Computed values

DFT-LDA predicts that Sc_Ti (14-fold site) in Ni3Ti5 (space group P4/mmm, No. 123) (site fraction 1/20) (remark: doubtful: it includes the strain energy of another functional's geometry) has a substitution energy of 0.18 eV.
HSE06 hybrid DFT predicts that Bi8Te3 (space group R-3m, No. 166) (remark: doubtful: it includes the strain energy of another functional's geometry) has an energy of formation of -0.11 eV/atom.
r2SCAN meta-GGA gives the Ag2GeHgS3Te(010) surface (space group Cm, No. 8) (t_film = 12.0 Å) a surface energy of 0.28 J/m2.
r2SCAN meta-GGA predicts that N_C in BCRhY (space group P4/nmm, No. 129) (site fraction 1/8) has a substitution energy of -2.90 eV.
HSE06 hybrid DFT gives the CdZr(110) surface (space group P4/nmm, No. 129) (t_film = 4.3 Å) (remark: doubtful: it includes the strain energy of another functional's geometry) a surface energy of 1.31 J/m2.
DFT (PBEsol) gives Mg4O5V (space group I4/m, No. 87) (remark: not the ground state) a shear modulus (Hill average) of 118.3 GPa, a Young's modulus (Hill average) of 286.9 GPa, an elastic constant C11 of 325.8 GPa, an elastic constant C12 of 89.21 GPa, an elastic constant C13 of 84.13 GPa and an elastic constant C33 of 330.7 GPa.
r2SCAN meta-GGA gives the O6Sr2TiZr(100) surface (space group I4/m, No. 87) (t_film = 8.4 Å) a surface energy of 1.24 J/m2.
DFT (PBEsol) gives P_As in ordered Sc5Sb1.5As1.5 (space group P-62m, No. 189) (site fraction 1/6) a density of states within about 0.4 eV of the Fermi level of 0.785 states/eV per atom.